We ran LDA on ZrSiGe₂ (Pmm2) and found that its DOS near E_F (about ±0.2 eV) is 0.476 states/eV per atom.
When Mo₂TiN (P6₃/mmc) is calculated with AM05, the DOS near E_F (about ±0.2 eV) is 0.679 states/eV per atom.